First-principles data

monoclinic CaPb₂B₂O₆ (C2/m, no. 12)
functional: DFT (r2SCAN)
minimum B–O interatomic distance: 1.35 Å
minimum Ca–O interatomic distance: 2.32 Å
minimum Pb–O interatomic distance: 2.44 Å

triclinic C₁₀H₁₄B₂CdCl₄N₂O₄ (P1̄, no. 2)
functional: r²SCAN+rVV10
stiffness coefficient c44: 21.5 GPa
stiffness coefficient c55: 7.9 GPa
stiffness coefficient c66: 8.7 GPa
stiffness coefficient c14: -2.5 GPa
stiffness coefficient c15: -0.7 GPa
stiffness coefficient c16: 3.2 GPa

triclinic Ag₅PtPd₄ (P1̄, no. 2)
functional: DFT (r2SCAN)
Drude plasma frequency: 4.29 eV
√⟨v_F²⟩: 4.63 ×10⁵ m/s
ρ_0λ product: 14.8 ×10⁻¹⁶ Ω m²
ħω_p,min: 3.71 eV
maximum plasma frequency: 4.68 eV
product of bulk resistivity and mean free path (ρ_0λ) along the optimal axis: 12.2 ×10⁻¹⁶ Ω m²

orthorhombic PdCoMg₄La₂ (Amm2, no. 38)
functional: DFT (r2SCAN)
resistivity × MFP, worst axis: 48.1 ×10⁻¹⁶ Ω m²
transport spin polarization P_t: 29 %

triclinic H₉Si₃N (P1̄, no. 2)
functional: r²SCAN+rVV10 shifted to the HSE06 gap
refractive index at 589 nm nearly normal to the ab plane: 1.65
real part of the refractive index at 589 nm with the electric field 5° off the b axis: 1.67
refractive index (589 nm, nearly ⊥ bc plane): 1.68

monoclinic Ga₂AuAg₂ (C2/c, no. 15)
functional: DFT (r2SCAN)
Ag-4d N(E_F) per eV per Ag atom: 0.057
Au-5d N(E_F) per eV per Au atom: 0.066
Ga-4s N(E_F) per eV per Ga atom: 0.099
Ga-4p N(E_F) per eV per Ga atom: 0.37

triclinic C₁₅H₁₉BBr₂Fe (P1̄, no. 2)
functional: hybrid DFT (HSE06)
theoretical smallest valence-to-conduction band separation at the same k-point: 3.57 eV
theoretical E_gap with SO coupling: 3.53 eV

cubic Ir₅PtS₈ (F4̄3m, no. 216)
functional: DFT (r2SCAN)
unscreened free-electron (Drude) plasma energy: 2.94 eV
lowest principal unscreened plasma frequency: 2.87 eV
lowest plasmon energy: 1.40 eV
width of the transparent region above the plasmon frequency: 0.00 eV
fraction of incident sunlight absorbed by an opaque specimen: 54 %
luminous transmittance of a 10 nm thick film: 35 %

shandite (Pb₂Ni₃S₂)
functional: DFT (r2SCAN)
reflectance trough wavelength: 670 nm
reflectance at the dip: 47 %

cubic AuAsF₆ (Ia3̄, no. 206)
functional: DFT (r2SCAN)
conduction-band effective mass: 0.50 m_e

monoclinic Ba₂CaP₂O₈ (C2/m, no. 12)
functional: DFT (r2SCAN)
conduction-band effective mass: 0.71 m_e

tetragonal SnRh₂BaSb (P4/nmm, no. 129)
functional: DFT (r2SCAN)
main component V_zz of the EFG tensor at Sb: -2.52 ×10²¹ V/m²
electric field gradient asymmetry η at the antimony nucleus: 0.00
absolute value of eQV_zz/h at the antimony nucleus: 33.1 MHz
highest NQR transition frequency for Sb: 9.92 MHz

tetragonal Ga₄Pd₈Ca (I4/mmm, no. 139)
functional: DFT (r2SCAN)
per-atom electron population of the occupied Pd(4d) states: 9.4
occupied Pd 4d band center relative to the Fermi level: -3.02 eV
per-atom electron population of the occupied Ga(4s) states: 1.1
occupied Ga 4s band center relative to the Fermi level: -7.38 eV
per-atom electron population of the occupied Ga(4p) states: 2.2
occupied Ga 4p band center relative to the Fermi level: -3.96 eV

orthorhombic Ag₂IF (Cmce, no. 64)
functional: r²SCAN+rVV10
average volume per atom: 20.8 A^3/atom

monoclinic MgAs₂S₄ (C2/m, no. 12)
functional: r²SCAN+rVV10
rate of change of the band gap with pressure: -71.5 meV/GPa
theoretical band gap volume deformation potential: 1.58 eV
theoretical rate of change of the minimum vertical gap with the natural logarithm of volume: 2.07 eV
bulk modulus: 22.1 GPa

cubic CoTaGe (F4̄3m, no. 216)
functional: DFT (r2SCAN)
average volume per atom: 15.1 A^3/atom